DFT results

Q: What does r²SCAN give for Ba₂Au₅Al₅ (#38)?
A: The ΔEf is -0.7 eV per atom.

Q: What does r²SCAN+rVV10 give for ScSI (Pmmn)?
A: The ΔEf is -1.9 eV per atom.

Q: What does r²SCAN give for TiO₂ (#58)?
A: The ΔEf is -3.2 eV per atom.
Measurements on TiO2 (rutile, P42/mnm) find a formation enthalpy of -944 kJ/mol (298 K).

Q: What does r²SCAN give for Mo₂Si₃ (#139)?
A: The ΔEf is -0.3 eV per atom.

Q: What does GGA-PBE give for Ru₂VGa (#63)?
A: The ΔEf is -0.4 eV per atom.

Q: What does rev-vdW-DF2 give for HfTe₄ (#129)?
A: The ΔEf is -0.3 eV per atom.

Task: estimate the r²SCAN+rVV10 result for Cs₃LaI₄Br₂ (#14).
Answer: ΔEf -1.9 eV per atom

Q: What does r²SCAN give for HfZrO2Se2 (P21)?
A: The ΔEf is -2.6 eV per atom.

Q: What does r²SCAN give for MoNiB2 (Pnma)?
A: The ΔEf is -0.4 eV per atom.

Q: What does r²SCAN give for PaTaC₂ (#166)?
A: The ΔEf is -0.7 eV per atom.

Task: estimate the r²SCAN result for CsBC7 (P-6m2).
Answer: ΔEf -0.1 eV per atom

Task: estimate the r²SCAN result for Au₂HgTl₂Bi (#42).
Answer: ΔEf 0.0 eV per atom